Q: What does r2SCAN+rVV10 give for the reaction Si-CH3 + H2S → Si-SH + CH4 of one molecule with one Si-CH3 bond in porous organosilicate glass (SiCOH) with two methyl groups to three Si (modelled as Si27C18O45H54) (at one 1.84 Å bond picked as typical, with the attacked Si bonded to O at 1.62, O at 1.62, O at 1.64 and C at 1.84 Å, and the leaving C to H at 1.09, H at 1.09, H at 1.09 and Si at 1.84 Å at angles of 111°, 111° and 111° to the bond, with the molecule beside it, before it reacts) (remark: the glass is a bond-switching model)?
A: The d(Si–C) between the attacked and leaving atoms is 1.83 Å, the interatomic distance from the attacked Si center to the S of the reacting molecule is 4.19 Å, the r(S_mol···H_transferred) is 1.34 Å and the distance of the transferred hydrogen atom from the leaving carbon atom is 4.14 Å.

Q: What does r2SCAN+rVV10 give for the reaction Si-C + CH3OH → Si-OCH3 + H-C of one molecule with one Si-C bond in hydrogenated a-SiC containing 42 atom % H (Si40C44H60 supercell) (typical site, 1.89 Å Si–C bond between the attacked Si (bonded to 4 C) and the leaving C (bonded to 2 H and 2 Si, at 105°, 107° and 115° to the bond), encounter complex before reaction) (remark: the glass is a bond-switching model)?
A: The d(Si–C) between the attacked and leaving atoms is 1.88 Å, the interatomic distance from the attacked Si center to the O of the reacting molecule is 4.95 Å, the r(O_mol···H_transferred) is 0.97 Å and the distance of the transferred hydrogen atom from the leaving carbon atom is 2.66 Å.